DFT results

Task: estimate the DFT-HSE06 result for the aluminum-vacancy pair (Al_Y–V_O) in cubic Y₂O₃ [Ia-3] (charge -1, spin 1/2, on the Y site with 6 O at a mean 2.28 Å, about C1 symmetry, nucleus: Y with 5 O at 2.24 to 2.36 Å, with the most spin) (remark: hardly checked against measurements for such a metal; the orbital term is left out, and may be large; the isotropic part lacks core polarization).
Answer: isotropic part of the ⁸⁹Y hyperfine tensor -17.4 MHz and ⁸⁹Y dipolar hyperfine coupling constant T (A∥ = A_iso + 2T) -4.07 MHz